Simulation summary

Experimentally, unstrained SrF2 (Fm-3m) has a thermal conductivity of 8.07 W/(m K) (single crystal, 300 K). At the PET-OMAD-S (machine-learned potential) level, cubic SrF2 (Fm-3m) (-1.5% biaxial strain in the (110) plane) shows a mean lattice thermal conductivity at 300 K of 8.881 W/(m K) and a mean lattice thermal conductivity at 300 K with a single isotope of each element of 8.894 W/(m K). According to DFT-PBEsol, cubic CaC$_{6}$ (#221) has a formation energy of 1.9 eV/atom.